Simulation summary

Task: estimate the r²SCAN + SOC result for Ag$_7$Ca$_2$ (space group Cmcm) (relaxed using the r2SCAN functional, b the shortest axis and c the longest).
Answer: ballistic conductance per area (across the (001) plane) 0.462 ×10¹⁵ S/m², ballistic conductance per area (across the (100) plane) 0.440 ×10¹⁵ S/m², ballistic conductance per area (across the (010) plane) 0.420 ×10¹⁵ S/m², ballistic conductance per area (across the (110) plane) 0.425 ×10¹⁵ S/m², ballistic conductance per area (across the (101) plane) 0.454 ×10¹⁵ S/m² and ballistic conductance per area (across the (011) plane) 0.433 ×10¹⁵ S/m²

Task: estimate the PBEsol on r²SCAN+rVV10 geometries result for a wurtzite Al$_{0.67}$Sc$_{0.33}$N(0001) capacitor with short-circuited Al(111) electrodes (8 cation planes thick, ordered alloy with zigzag chains of the rarer cation, fcc Al strained to fit the film, abrupt single-domain model, with 1/3 O added for each outermost cation at its top interface, polarized away from the top interface) (remark: not checked against measurements; an electrode reconstructed; an electrode reconstructed in the reference capacitor; includes any change in the interface's reconstruction).
Answer: energy change from the stoichiometric interface (relative to O2 at 0 K, uncorrected) -4.16 eV per O added

Q: What does HSE06 on r²SCAN+rVV10 geometries give for a free-standing (001) film of 6 cation layers cut from polar orthorhombic (Pca21) Hf0.5Zr0.5O2 (polar axis c, Hf and Zr in alternate planes, with 4 H2O taken up on each face per 26 Å² cell, faces named by its polarization as cut) (remark: not checked against measurements; the film left that phase as it relaxed, and what it became depends on the search; some molecules are loosely bound and turn easily; sensitive to the arrangement of H; the k-mesh can miss a band edge)?
A: The ionisation energy (polarization's positive face) is 5.95 eV, the ionisation energy (polarization's negative face) is 5.94 eV, the electron affinity (polarization's positive face) is 1.07 eV, the electron affinity (polarization's negative face) is 1.06 eV and the theoretical band gap (counting any surface states) is 4.88 eV.

Q: What does HSE06-D3(BJ)//r²SCAN+rVV10 give for the reaction Ni* + 2 Cl* + CH4(g) → Ni vacancy + NiCl(CH3)(g) + HCl(g) at a top Ni atom (originally bonded to 5 Cl) on (10$\bar{1}$4) NiCl$_2$ surface (periodic surface cell, 1.44 nm² in area) (remark: r2SCAN+rVV10 missed its lab check on which materials etch)?
A: The overall reaction energy per atom removed is 5.10 eV.

Task: estimate the r²SCAN-D4//ωB97X-D3(BJ) result for e + SnFBr$_2$ → F + SnBr$_2$+ + 2e (dissociative ionization, gas phase) (remark: not checked against measurements).
Answer: thermochemical threshold energy at 0 K 12.52 eV

Task: estimate the r2SCAN meta-GGA result for Ta on Sn's site in rutile SnO2 (space group P42/mnm) (charge +1, atom: O with 1 Ta at 2.00 Å and 2 Sn at 2.11 to 2.12 Å, 2.0 Å from the defect).
Answer: Bader charge of O (ground state) -1.26 e and change in the Bader charge of O (from the perfect crystal) 0.03 e

Task: estimate the DD-PBE0 on HSE06 geometries result for the oxygen-vacancy pair (O$_\text{N}$–V$_\text{N}$) in sinoite (Si$_2$N$_2$O) (charge -1, spin 1/2, about C1 symmetry, nucleus: Si with 1 O at 1.70 Å, 1 N at 1.88 Å and 2 Si at 2.25 to 2.36 Å, with the most spin) (remark: the isotropic part lacks core polarization).
Answer: isotropic ²⁹Si hyperfine coupling a -465 MHz and axial ²⁹Si hyperfine coupling b (A∥ = a + 2b) -25.1 MHz

Q: What does r2SCAN meta-GGA give for an In atom (bonded to 6 O; 3.93 Å from the defect) at an O vacancy (charge 0; the missing O was bonded to 1 In, 1 Ga and 2 Zn; nearest metals Ga at 1.5 Å, In at 1.9 Å, Zn at 2.2 Å, Zn at 2.5 Å and In at 3.5 Å) in a-InGaZnO$_4$ obtained at a quenching rate of 270 K ps⁻¹ (remark: not checked against measurements; a learned potential made the glass; with the core hole its sign may differ)?
A: The initial-state In 1s binding-energy shift (relative to its element's mean in the defect-free film) is 0.44 eV and the initial-state In 1s binding-energy shift (relative to the same atom without the defect) is -0.06 eV.

Task: estimate the DD-RSH-CAM result for a carbon-for-nitrogen substitution (C$_\text{N}$) in Al$_7$ScN$_8$ (space group Cm) (ordered alloy, Wyckoff 4b, NN: 3 Al + 1 Sc, d$_{avg}$ = 1.91 Å) (remark: an unsure finite-size correction; the carriers may be the host's own; a charge may not be stable; this method missed its lab check).
Answer: transition level above valence band (+5/+4) 0.82 eV and transition level below conduction band (+5/+4) 5.19 eV

Q: What does ωB97X-D3(BJ) give for the vapor-phase reaction between the acetylacetonato complex Rh(acac) and CH$_4$ yielding RhH(acac)(CH$_3$) (acac: acetylacetonate) (remark: a ground state's spin is unsure)?
A: The activation entropy at 298 K and 1 bar (from separated reactants, triplet path) is -135.9 J/(mol K) and the zero-point contribution to the activation enthalpy (from separated reactants, triplet path) is -5.4 kJ/mol.

Q: What does B2GP-PLYP-D3(BJ)//ωB97X-D3(BJ) give for gaseous Co(O)H2 (name: dihydridooxocobalt) (remark: not checked against measurements; spin-contaminated; a species has a lower, rearranged form; the neutral has a lower form)?
A: The vertical ionization energy is 9.51 eV.

Task: estimate the PBE0-D3(BJ) result for the gas-phase reaction HfCl3(NCO) → HfCl3 + NCO.
Answer: Hf-N distance to the leaving ligand in the reactant 1.988 Å, total Wiberg-Mayer bond order to the leaving ligand 0.92, relaxed force constant of the bond that breaks 354 N/m, Bader charge on the leaving ligand in the reactant -0.64 e and electronic dissociation energy to unrelaxed fragments 548 kJ/mol

Q: What does r2SCAN meta-GGA give for a vacancy of Se next to a vacancy of W in 2H-WSe2 (space group P63/mmc) (2H polytype, at the measured lattice, charge 0, atom: Se with 3 W at 2.45 to 2.56 Å, 3.2 Å from the defect)?
A: The Bader charge of Se (ground state) is -0.52 e and the change in the Bader charge of Se (from the perfect crystal) is 0.02 e.

Task: estimate the B3LYP-D4/C-PCM result for the first transition state in the aqueous cleavage of the Si-Si bond of Si(OH)-Si across the dimer of a nine-atom cage cut from Si(100) and capped with H (a cluster model of silicon) by F⁻ (3 further explicit waters, etchant at 1 mol/L, associative path; at this point: Si-F forms).
Answer: Si-Si distance (bond to the leaving group) 2.402 Å, magnitude of the imaginary frequency 56 cm-1, Si-F distance (forming bond) 2.861 Å and angle between the forming bond and the bond to the leaving group 179 degrees

Q: What does ωB97X-D3(BJ) give for gaseous RuF2(CO)4⁻ (doublet, in loosely held pieces, anion of: tetracarbonyldifluororuthenium)?
A: The shortest Ru-F distance is 2.016 Å and the shortest Ru-C distance is 1.859 Å.

Q: What does r²SCAN+rVV10 give for a neutral P atom on Si's site in adsorbate-free Sb-terminated Si(001) surface with 2×1 periodicity (slab model with a 2.36 nm² lateral cell) (remark: this method missed its lab check; includes a rearrangement of the surface)?
A: The segregation energy from the ninth atomic layer to the third atomic layer (under a dimer row) (negative if favourable) is -0.12 eV.